Task: estimate the DFT-r2SCAN result for niobium at the Σ5 (310)[001] symmetric tilt grain boundary in bcc molybdenum (substituting on the most compressed Mo site, one solute atom per 0.78 nm²) (remark: this method missed its lab check).
Answer: dopant or impurity segregation energy, bulk Mo substitutional site as zero (negative if trapped) 0.05 eV